bare a-Al2O3, reaction Ru(PhEt)(Et-chd) → Ru(PhEt)* + Et-chd (Ru(PhEt)(Et-chd) = (1-ethyl-1,4-cyclohexadiene)(ethylbenzene)ruthenium), simulation cell cross-section 1.11 nm²; r²SCAN+rVV10 (remark: one patch of a glass that a learned potential made); d_Ru-O (new bond, product state): 2.16 Å